Simulation summary

The reaction O-H* + O-Zr(C5H5)(NMe2)2* → (O)2Zr(C5H5)(NMe2)* + HNMe2 (later ligand exchange; following O-H* + ZrCp(NMe2)3 → O-Zr(C5H5)(NMe2)2* + HNMe2; the grafted Zr is bonded to two O of the surface) on amorphous InGaZnO₄ with 6.9×10¹⁴ OH/cm² (1.16 nm² surface cell) was studied in RPBE//r2SCAN+rVV10 (remark: not checked against measurements; may be largely strain; one patch of a glass that a learned potential made), where its E_rxn to fully separated products equals 0.61 eV, its reaction energy ΔE before by-product desorption, products adsorbed equals 0.76 eV and its desorption energy E_des (gaseous product) equals -0.15 eV.
The reaction O-[C6H15Si]* + MoCl5 → O-MoCl4* + [C6H15Si]Cl at a full inhibitor layer of (tert-butyl)(dimethylamino)dimethylsilane (bound by SiMe2(tBu)(NMe2) + H* → SiC6H15* + C2H7N; 2.1 per nm²), less one molecule per cell, on amorphous SiO₂ with 4.1 OH per 100 Å² of surface (A = 1.45 nm², P = 10 Pa) was studied in transition-state theory on HSE06-D3(BJ)//r2SCAN+rVV10 (remark: not checked against measurements; one patch of a glass that a learned potential made; the slab has a lower form; with estimated vibrations), where its log10(k/s⁻¹) from the adsorbed state at 400 °C equals -1.9.
Within detailed balance with unit sticking on rev-vdW-DF2, CH₃CH(CH₃)CH₃/β-Mo₂N(001) (mixed Mo/N termination) (remark: this method missed its lab check on binding energies) is found to have a log10(k_des/s⁻¹) at 200 °C of 10.1, a log10(k_des/s⁻¹) at 300 °C of 11.0 and a log10(k_des/s⁻¹) at 400 °C of 11.6.
TiAl (P4/mmm) (indices of the four-atom cell) was studied in RPBE on rescaled r2SCAN geometries (remark: not checked against measurements), where its ballistic conductance per cross-sectional area of the bulk crystal for [110] transport at room temperature equals 0.842 ×10¹⁵ S/m².
splitting of chemisorbed MoO₂Br₂ into adsorbed MoOBr₂ and an oxygen adatom on Si-terminated MoSi₂(112) with the tetragonal structure was studied in harmonic transition-state theory on RPBE//rev-vdW-DF2, where its lg(k_fwd/s⁻¹) at 200 °C equals 8.6, its lg(k_fwd/s⁻¹) at 300 °C equals 9.3, its lg(k_fwd/s⁻¹) at 400 °C equals 9.8, its log10 k_b (s⁻¹ per site, unit coverages) at 300 °C equals 5.3 and its reactive sticking coefficient at 300 °C (log10) equals 0.0.
CH₃CHCH₂* → CH₂CHCH₂* + H* on Mo(111) was studied in r2SCAN+rVV10//rev-vdW-DF2 (remark: the same calculation in rev-vdW-DF2 missed its lab check), where its E_a from the adsorbed reactant equals 0.27 eV and its TS energy vs. gas-phase reactant equals -1.50 eV.
Within DD-RSH-CAM, La substituting for In (La_In) in zinc blende InAs (F4̄3m) (remark: this charge state isn't settled) is found to have a La–As nearest-neighbour bond length for charge +1 of 2.87 Å, a La off-site displacement, q = +1 of 0.90 Å, a La–As nearest-neighbour bond length for charge 0 of 2.83 Å and a La off-site displacement, q = 0 of 0.36 Å.
Within PBE0-D3(BJ)//ωB97X-D3(BJ), the gas-phase dissociative electron attachment e⁻ + TaCl4(NHtBu) → TaCl4 + NHtBu⁻ (remark: not checked against measurements) is found to have a thermochemical threshold at 0 K of 2.79 eV.
An Al atom (bonded to 4 O at 1.73 to 1.85 Å; 2.0 Å from the defect's centre; 1.4 Å into the amorphous Al2O3 from the interface) at an O vacancy (charge +2; 0.5 Å into the amorphous Al2O3 from the interface) in a stack of amorphous HfO₂ film on amorphous Al₂O₃ was studied in r2SCAN ΔSCF on HSE06 geometries (remark: atoms' shifts narrowly missed their lab check; one small model of the interface; includes a wider rearrangement of the stack; the frozen core made Al's shifts 12% off in test molecules), where its Al 2p XPS peak shift toward higher binding energy from the average position inside the amorphous Al₂O₃ before the defect is introduced equals 0.81 eV.
Within transition-state theory on rev-vdW-DF2//r2SCAN+rVV10 (no better than guessing on published processes), the initial uptake of tetrakis(dimethylamido)hafnium after the inhibitor 3-hexyne (100 Pa; a full layer wherever it stays) on bare Pt(111) as against amorphous HfO₂ with 6.7 × 10¹⁴ OH/cm² (precursor supplied at 10 Pa) (remark: this method missed its lab check on sticking probabilities; first steps on ideal surfaces, not a film's selectivity; one patch of a glass that a learned potential made; this approach missed its lab check on selectivity; uptake on Pt(111) is rough) is found to have a log10[uptake rate on Pt(111) / uptake rate on HfO₂] at 150 °C of -19.4, a log10[uptake rate on Pt(111) / uptake rate on HfO₂] at 250 °C of -17.6 and a log10[uptake rate on Pt(111) / uptake rate on HfO₂] at 350 °C of -16.1.
A C atom (in CH3; bonded to 3 H, and to Si of the surface) of reacted AlMe2Cl (split into CH3AlCl (on Si) and CH3 (on Si)) on bare Si(100), with buckled dimers (p(2×2)) (coverage 0.85 per nm²) was studied in r2SCAN+rVV10 (remark: other products may be lower), where its d(C–H) equals 1.09 Å, its carbon–silicon bond distance to the surface equals 1.88 Å and its Δz above the uppermost heavy atom of the adsorbate-free surface equals 1.5 Å.
Within r2SCAN+rVV10, the reaction Mo(cht)(CO)3 → C10H7MoO3* + H* (by C-H scission; Mo(cht)(CO)3 = tricarbonyl(cycloheptatriene)molybdenum) on clean W(110) surface (1.13 nm² supercell) (remark: this method missed its lab check on barriers; the adsorbed molecule has a nearly broken bond) is found to have an activation barrier from the adsorbed state of 0.46 eV.
Within harmonic transition-state theory on optB88-vdW//rev-vdW-DF2, the dissociation of adsorbed Al(CH₂CHCH₂)Cl₂ into adsorbed Al(CH₂CHCH₂)Cl and Cl on the Al/Ir-terminated IrAl(110) surface (remark: the same calculation in rev-vdW-DF2 missed its lab check on barriers) is found to have a lg(k_fwd/s⁻¹) at 200 °C of 10.4, a lg(k_fwd/s⁻¹) at 300 °C of 10.8, a lg(k_fwd/s⁻¹) at 400 °C of 11.1, a log10 k_b (s⁻¹ per site, unit coverages) at 300 °C of 11.3 and a reactive sticking coefficient at 300 °C (log10) of 0.0.
CH₃C(N)NCHO* → CH₃C(N)NCO* + H* on Cu(111) was studied in rev-vdW-DF2 (remark: not checked against measurements), where its surface reaction energy ΔE, each adsorbate in its own cell equals 0.53 eV.
An In atom (bonded to 6 O; 3.43 Å from the defect) at interstitial H (charge +1; as a hydroxyl; nearest metals In at 2.6 Å, Ga at 2.6 Å, In at 2.7 Å, Ga at 2.7 Å and Ga at 3.0 Å) in amorphous In-Ga-Zn oxide (In:Ga:Zn = 2:2:1) was studied in r²SCAN (remark: not checked against measurements; a learned potential made the glass; without the cell's charged background, about 0.2 eV higher per unit of positive charge; with the core hole its sign may differ), where its initial-state chemical shift of the In 1s binding energy from its mean in the defect-free film equals 0.29 eV and its initial-state ΔBE(In 1s) vs. the same atom without the defect equals 0.19 eV.
One H2O molecule in organosilicate glass (SiCOH) with CH3/Si = 2/3 (Si₂₇C₁₈O₄₅H₅₄ model) (guest at the transition state in a single cell's bottleneck, centred 2.19 Å from the closest atom of the undisturbed network, shortest nonbonded contact H···H = 2.23 Å) was studied in r2SCAN+rVV10 (remark: the glass is a bond-switching model; a lower path may be missing; the top is approximate, as no saddle converged), where its guest harm. vib. freq. (7th highest, glass fixed) equals 80 cm-1.